{"compound": "vacant Si site holding 2 added H near the interface between amorphous SiO2 and the amorphous InGaZnO4 beneath it", "system": "d_int = 1.8 Å (in a-SiO2, from interface #1)", "method": "HISS", "remark": "one site in one model; includes a wider rearrangement of the stack; not checked against measurements", "total energy gain from adding 2 free H atoms, charge state +2 throughout [eV]": 9.51, "total energy gain from adding 2 free H atoms, charge state +1 throughout [eV]": 9.19, "total energy gain from adding 2 free H atoms, charge state 0 throughout [eV]": 9.08, "total energy gain from adding 2 free H atoms, with the Fermi level at the top of the valence band of amorphous InGaZnO4 [eV]": 9.51, "passivation energy gain relative to 2 free H atoms (positive = bound), for a midgap Fermi level in a-InGaZnO4 [eV]": 9.46}
{"compound": "V_Si + 2 H near the Si2N2O/Si(001) interface", "system": "3.5 Å from interface 1 on the Si side", "method": "HSE06 hybrid DFT", "remark": "one site in one model; a nearby site is lower; a lower state of another sort isn't counted; a broken-symmetry spin state; not checked against measurements", "total energy gain from adding 2 free H atoms, charge state -1 throughout [eV]": 6.57}
{"compound": "O vacancy with added 2 H near the interface of SiO2 on the polar faces of 4H-SiC", "system": "depth 2.6 Å from interface 1 into amorphous SiO2, 4H-SiC Si face (0001)", "method": "r2SCAN meta-GGA", "remark": "one site in one model; the carrier is trapped on other atoms nearby; includes a wider rearrangement of the stack; its rebonding leaves an atom further out short of a bond; not checked against measurements", "total energy gain from adding 2 free H atoms, charge state +1 throughout [eV]": 5.91}
{"compound": "O vacancy with added 2 H near the interface of SiO2 on Si0.75Ge0.25(110) strained to Si", "system": "d_int = 0.3 Å (in a-SiO2, from interface #1)", "method": "HSE06 hybrid DFT", "remark": "one site in one model; not checked against measurements", "total energy gain from adding 2 free H atoms, charge state 0 throughout [eV]": 5.06, "binding energy w.r.t. 2 gas-phase H atoms (positive when bound), Fermi level at the valence band edge of Si0.75Ge0.25 [eV]": 5.06, "binding energy relative to 2 atomic H (positive if bound), Fermi level at the center of the Si0.75Ge0.25 bandgap [eV]": 5.06, "energy released on binding 2 free H atoms, EF = E_CBM of Si0.75Ge0.25 [eV]": 5.06}
{"compound": "O vacancy with 2 H atoms added near the interface between amorphous HfO2 and monolayer MoS2", "system": "d_int = 1.1 Å (in a-HfO2, from interface #1)", "method": "r2SCAN+rVV10", "remark": "one site in one model; the defect moves or rebonds away from this site; a lower structure may be missing; the passivant doesn't stay bonded at the defect; not checked against measurements", "binding energy (positive if bound) relative to 2 free H atoms (Fermi level at the VBM of monolayer MoS2) [eV]": 7.89, "binding energy (positive if bound) relative to 2 free H atoms (Fermi level at mid-gap of monolayer MoS2) [eV]": 6.16}
{"compound": "complex of one indium vacancy and 2 hydrogen atoms near the a-HfO2/a-In2O3 interface", "system": "d_int = 3.0 Å (in a-In2O3, from interface #1)", "method": "HSE06 hybrid DFT", "remark": "one site in one model; includes a wider rearrangement of the stack; not checked against measurements", "total energy gain from adding 2 free H atoms, charge state +3 throughout [eV]": 8.98, "total energy gain from adding 2 free H atoms, charge state +1 throughout [eV]": 9.13, "total energy gain from adding 2 free H atoms, charge state 0 throughout [eV]": 7.93, "total energy gain from adding 2 free H atoms, charge state -1 throughout [eV]": 8.25, "total energy gain from adding 2 free H atoms, with the Fermi level at the top of the valence band of amorphous In2O3 [eV]": 10.90, "passivation energy gain relative to 2 free H atoms (positive = bound), for a midgap Fermi level in a-In2O3 [eV]": 9.13}